formula & case & method & remark & result \\
\hline
gaseous Zr(NH2) & name: amidozirconium & PBE0-D3(BJ)//ωB97X-D3(BJ) & not checked against measurements; a ground state's spin is unsure; not a one-electron transition, so may not be a spectrum's first strong band & electron affinity (vertical) 0.51 eV \\
gaseous MoMe3 & name: trimethylmolybdenum & ωB97M-V//ωB97X-D3(BJ) & not checked against measurements; spin-contaminated & electron affinity (vertical) 0.15 eV \\
gaseous Co(CO)3 & name: tricarbonylcobalt & B2GP-PLYP-D3(BJ)//ωB97X-D3(BJ) & not checked against measurements; the double hybrid and the other functionals disagree; spin-contaminated & electron affinity (vertical) 4.65 eV; electron affinity E(optimized neutral) − E(optimized anion) 4.98 eV; first VDE of the corresponding monoanion 4.95 eV \\
gaseous B(CF3) & name: (trifluoromethyl)boron & ωB97M-V//ωB97X-D3(BJ) & not checked against measurements & electron affinity (vertical) 0.77 eV; electron affinity E(optimized neutral) − E(optimized anion) 1.01 eV; first VDE of the corresponding monoanion 1.18 eV \\
gaseous AgBr & name: silver monobromide & CCSD(T)//ωB97X-D3(BJ) & not checked against measurements & electron affinity (vertical) 1.49 eV; electron affinity E(optimized neutral) − E(optimized anion) 1.58 eV; first VDE of the corresponding monoanion 1.70 eV \\
gaseous HfCpH & name: (cyclopentadienyl)hydridohafnium & B2GP-PLYP-D3(BJ)//ωB97X-D3(BJ) & not checked against measurements; a ground state's spin is unsure; a structure keeps a stray imaginary mode; spin-contaminated & electron affinity (vertical) 0.26 eV; electron affinity E(optimized neutral) − E(optimized anion) 0.31 eV \\
gaseous CCl2Br2 & name: dibromodichloromethane & PBE0-D3(BJ)//ωB97X-D3(BJ) & not checked against measurements & electron affinity (vertical) 0.51 eV; electron affinity E(optimized neutral) − E(optimized anion) 1.57 eV; first VDE of the corresponding monoanion 2.90 eV \\
gaseous AlBr3 & name: aluminium tribromide & CCSD(T)//ωB97X-D3(BJ) & not checked against measurements & electron affinity (vertical) 0.27 eV; electron affinity E(optimized neutral) − E(optimized anion) 1.52 eV; first VDE of the corresponding monoanion 2.68 eV \\
gaseous SnClI3 & name: chlorotriiodotin & ωB97M-V//ωB97X-D3(BJ) & not checked against measurements; probably a little low, as the bonds to iodine come out too short & electron affinity (vertical) 1.66 eV; first VDE of the corresponding monoanion 3.18 eV \\
gaseous SeI4 & name: selenium tetraiodide & r2SCAN-D4//ωB97X-D3(BJ) & not checked against measurements; probably a little low, as the bonds to iodine come out too short & electron affinity (vertical) 2.83 eV; anion vertical detachment energy (after anion rearrangement) 3.88 eV \\
gaseous IrF5 & name: iridium pentafluoride & r2SCAN-D4//ωB97X-D3(BJ) & not checked against measurements & electron affinity (vertical) 3.88 eV; electron affinity E(optimized neutral) − E(optimized anion) 4.40 eV; first VDE of the corresponding monoanion 4.52 eV \\
gaseous Os(OH)2 & name: dihydroxoosmium & ωB97M-V//ωB97X-D3(BJ) & not checked against measurements; includes a large, rough spin-orbit shift; a ground state's spin is unsure & electron affinity (vertical) 0.87 eV; electron affinity E(optimized neutral) − E(optimized anion) 1.46 eV \\